| Formula | Symmetry | System | Theory | Unpaired electron number in the q = +3 state | Unpaired electron number in the q = +2 state | Unpaired electron number in the q = +1 state |
|---|---|---|---|---|---|---|
| CaY2S4 | Pnma | Y self-interstitial (Y_i) | r2SCAN with HSE06 band edges | 0.00 | 1 | 2 |